DFT results

GaTa4Se8 (F-43m)
functional: r2SCAN
root-mean-square Fermi velocity: 1.52 10⁵ m/s
plasma frequency along a: 1.28 eV
plasma frequency along b: 1.28 eV
plasma frequency along c: 1.28 eV

Mg2Ge3O8 (P4_332), temperature: 300
functional: r2SCAN
lattice thermal conductivity in r2SCAN at 300 K in the best direction: 12.28 W/(m K)
mean lattice thermal conductivity with one isotope of each element at 300 K by the Boltzmann equation in r2SCAN: 12.43 W/(m K)
share of the heat-carrying phonons' scattering that is by four-phonon collisions at 300 K by the Boltzmann equation in r2SCAN: 2.2 %
free path beyond which half of the heat is carried at 300 K by the Boltzmann equation in r2SCAN: 145.9 nm
lattice thermal conductivity along a at 300 K by the Boltzmann equation in r2SCAN: 12.28 W/(m K)
lattice thermal conductivity along b at 300 K by the Boltzmann equation in r2SCAN: 12.28 W/(m K)

Sc5Rh15B (P4/mmm)
functional: r2SCAN
magnetic moment: 0.00 μB per atom

RbSn3 (P6_3/mmc)
functional: r2SCAN
volume: 36.7 Å³ per atom

Rh3Te8 (R-3)
functional: r2SCAN
shear modulus: 47 GPa
Young's modulus: 113 GPa

BaZnGa (P-6m2)
functional: r2SCAN
density: 5.26 g/cm³
energy above competing phases: 46 meV/atom
cohesive energy: 2.49 eV/atom
states at Fermi level: 0.71 per eV per atom

BaLa2PdO5 (P4/mbm), (111) face
functional: r2SCAN
remark: may be polar
surface energy: 1.31 J/m²

LiFeGe2O6 (C2/c)
functional: r2SCAN+U, with HSE06's ε∞
highest vibration at Γ, with the longitudinal shift: 909 cm⁻¹

BaNb4O5F (P4/mmm)
functional: r2SCAN
remark: without scattering by electrons; metallic, and in good metals electrons carry most of the heat; the lattice part leaves out scattering by electrons, so may be too high
lattice thermal conductivity along a at 300 K by the Boltzmann equation in r2SCAN: 11.13 W/(m K)
lattice thermal conductivity along b at 300 K by the Boltzmann equation in r2SCAN: 11.13 W/(m K)
lattice thermal conductivity along c at 300 K by the Boltzmann equation in r2SCAN: 5.12 W/(m K)
mean lattice thermal conductivity with one isotope of each element at 300 K by the Boltzmann equation in r2SCAN: 9.19 W/(m K)
lattice thermal conductivity in its best direction at 300 K by the Boltzmann equation in r2SCAN: 11.13 W/(m K)

Li2ZnSnTe4 (I-42m)
functional: r2SCAN
lattice thermal conductivity along a at 300 K by the Boltzmann equation in r2SCAN: 8.01 W/(m K)
lattice thermal conductivity along b at 300 K by the Boltzmann equation in r2SCAN: 8.01 W/(m K)
lattice thermal conductivity along c at 300 K by the Boltzmann equation in r2SCAN: 3.75 W/(m K)
free path beyond which half of the heat is carried at 300 K by the Boltzmann equation in r2SCAN: 75.3 nm
mean lattice thermal conductivity with one isotope of each element at 300 K by the Boltzmann equation in r2SCAN: 6.81 W/(m K)
share of the heat-carrying phonons' scattering that is by four-phonon collisions at 300 K by the Boltzmann equation in r2SCAN: 20.6 %

CdI2-type zirconium(IV) selenide
functional: optB86b-vdW
density: 5.49 g/cm³
energy above competing phases: -89 meV/atom
expt.: density 5.47 g/cm³

MgZnSeS (P3m1)
functional: Boltzmann equation in the hybrid HSE06
share of the lattice thermal conductivity that is tunnelling between modes at 300 K by the Boltzmann equation in HSE06: 0.00 %
ratio of the lattice thermal conductivity in HSE06 at 300 K in the best direction to that in the worst: 1.39
lattice thermal conductivity in HSE06 at 300 K in the worst direction: 13.2 W/(m K)
mean width of the phonons, as a share of their frequency, in HSE06 at 300 K: 1.0 %
mean lattice thermal conductivity at 300 K by the Boltzmann equation in HSE06: 16.60 W/(m K)

BaLu2O4 (Pnma)
functional: r2SCAN0
formation energy: -3.61 eV per atom

Mg2Al2Se5 (P-3m1)
functional: Boltzmann equation in r2SCAN+rVV10
share of the lattice thermal conductivity that is tunnelling between modes at 300 K by the Boltzmann equation in r2SCAN: 1.98 %
ratio of the lattice thermal conductivity in r2SCAN with dispersion forces at 300 K in the best direction to that in the worst: 7.79
lattice thermal conductivity in its worst direction at 300 K by the Boltzmann equation in r2SCAN: 1.07 W/(m K)
mean width of the phonons, as a share of their frequency, in r2SCAN with dispersion forces at 300 K: 1.9 %
mean lattice thermal conductivity at 300 K by the Boltzmann equation in r2SCAN: 5.92 W/(m K)

niobium iron antimonide half-Heusler
functional: r2SCAN+rVV10
bulk modulus: 184 GPa

spinel Y2CdS4 (Fd-3m)
functional: a calculation of effective masses (r2SCAN on HSE06's structure, without spin-orbit coupling)
holes' distance to the next band at their edge: 0.00 eV